Computed values

When a single carbon atom on the (211) face of tungsten is calculated with PBEsol, the nearest-neighbor W distance at the lowest-energy site is 2.11 Å, the elevation above the unadsorbed surface's outermost atom at the energetically lowest site is 0.43 Å, the Bader charge at the lowest-energy site is -1.26 e and the unsigned Hirshfeld spin moment of the adatom in its ground-state adsorption site is 0.00 Bohr magnetons.